{"formula": "intermetallic Na2Sm3Hg2Tl2", "sg": "I4/mmm", "xc": "r²SCAN", "remark": "4f moments left out; the magnetic order is undecided", "maximum magnetic moment on an individual atom [μB]": 0.19, "saturation magnetization [T]": 0.05, "unsigned degree of spin polarisation at EF [%]": 10, "energy by which FM order is favored over the best competing order [meV per magnetic atom]": 13.9}
{"formula": "beryllium gallium telluride (Be2Ga2Te5)", "sg": "C2", "xc": "r²SCAN", "calculated minimum direct band gap [eV]": 2.01}
{"formula": "intermetallic FeCuBe2", "sg": "P4/mmm", "xc": "r²SCAN", "mass density [g cm⁻³]": 5.97, "cohesive energy (E_coh) [eV atom⁻¹]": 4.13, "Fermi-level density of states [per eV per atom]": 0.309}
{"formula": "intermetallic LaMg2Ga2", "sg": "I4/mmm", "xc": "r²SCAN", "room-temperature resistivity [μΩ cm]": 23.0}
{"formula": "Ba(ClO2)2", "sg": "C2/m", "xc": "r²SCAN+rVV10", "remark": "without LO-TO splitting", "highest Γ-point phonon frequency [cm-1]": 830}
{"formula": "lithium copper sulfide (Li3Cu2S3)", "sg": "R-3m", "xc": "r²SCAN+rVV10", "calculated energy band gap [eV]": 0.00}
{"formula": "lithium beryllium phosphide (LiBeP)", "sg": "P63mc", "xc": "GGA-PBEsol", "formation energy per atom [eV atom⁻¹]": -0.56}
{"formula": "Cl6InSb", "sg": "R3", "xc": "r²SCAN+rVV10", "magnetization M [μ_B/atom]": 0.00}
{"formula": "BrNbSe", "sg": "R3m", "xc": "HSE06+D3", "mean atomic volume [Å³ per atom]": 20.7}
{"formula": "HLuS", "sg": "P63/mmc", "xc": "r²SCAN+D4", "minimum energy spacing between the highest and second-highest valence bands near the band edge [eV]": 1.19, "effective hole mass mh* along the direction of smallest mass [m_0]": 0.17, "highest hole effective mass in any crystal direction [m_0]": 1.81, "separation ΔE between the top valence band and the next lower band at the hole band edge [eV]": 1.40}
{"formula": "intermetallic NaGa2Al2", "sg": "I4/mmm", "xc": "DFT-LDA", "mean atomic volume [Å³ per atom]": 18.7}
{"formula": "barium cerium titanium oxide (Ba2CeTiO6)", "sg": "C2/m", "xc": "r²SCAN", "magnetization M [μ_B/atom]": 0.00}
{"formula": "ThAs", "sg": "Fm-3m", "xc": "phonons alone in r²SCAN, at 300 K", "mean free path of conduction electrons at 300 K with the r2SCAN meta-GGA [nm]": 7.3}
{"formula": "corundum-type Mg4O9Ta2", "xc": "G₀W₀@r²SCAN, before the exciton", "calculated G0W0 band gap without excitonic effects [eV]": 6.95}
{"formula": "Li12BaSn", "sg": "Fm-3c", "xc": "r²SCAN, for the best-conducting or the mean polarisation", "energy of the lowest-lying plasmon mode for the most conducting or the mean polarization [eV]": 8.33}
{"formula": "NaLiCl2", "sg": "Fd-3m", "xc": "r²SCAN+rVV10", "magnetization M [μ_B/atom]": 0.00}
{"formula": "lithium magnesium niobium oxide (LiMgNb3O9)", "sg": "Cc", "xc": "r²SCAN", "magnetization M [μ_B/atom]": 0.00}
{"formula": "intermetallic WMo2Tc", "sg": "Fm-3m", "xc": "r²SCAN", "mass density [g cm⁻³]": 12.77, "cohesive energy (E_coh) [eV atom⁻¹]": 6.31, "Fermi-level density of states [per eV per atom]": 0.977}
{"formula": "PRhS", "sg": "Pca21", "xc": "GW (G₀W₀@r²SCAN)", "calculated energy band gap [eV]": 2.10}
{"formula": "RbNbB2O6", "sg": "Cc", "xc": "r²SCAN", "optical dielectric constant": 3.17, "frequency of the lowest-lying optic mode at the zone centre [cm-1]": 42, "highest phonon frequency at Γ with the non-analytical term correction [cm-1]": 1512}
{"formula": "nickel indium lead sulfide (Ni3InPbS2)", "sg": "R-3m", "xc": "GGA-PBEsol", "room-temperature resistivity [μΩ cm]": 71.1}
{"formula": "titanium cobalt arsenide (TiCoAs)", "sg": "Pnma", "xc": "r²SCAN", "calculated energy band gap [eV]": 0.00}
{"formula": "D022 NbPd3", "sg": "I4/mmm", "xc": "r²SCAN+rVV10, from the optical spectrum", "free-carrier plasma frequency ωp [eV]": 4.55}
{"formula": "Hg3SiTeZr", "sg": "P4/nmm", "xc": "r²SCAN, from the optical spectrum", "free-carrier plasma frequency ωp [eV]": 3.13}